Computed values

formula	theory	TS bond distance of the cleaving H–H bond [Å]	transition-state H–Cl distance for the bond being formed [Å]	modulus of the imaginary harmonic frequency of the transition structure on a rigid slab [1/cm]	Q_ads^TS (Bader, net) [e]	change in forward activation energy on including zero-point energy [eV]
reaction H2* + Cl* → HCl* + H* on Al/Cu-terminated θ-CuAl2(101)	rev-vdW-DF2	1.15	1.49	570	-0.76	-0.04